{"formula": "monoclinic ZrO₂", "sg": "P2₁/c", "case": "Nb(Zr), net spin 0 μB at charge +1 and 1 μB at charge 0", "xc": "HSE06 hybrid DFT", "remark": "the host also self-traps holes; such barriers missed their lab check, and real ones can be far lower", "hole capture barrier from Marcus theory (initial charge state 0) [eV]": 2.36}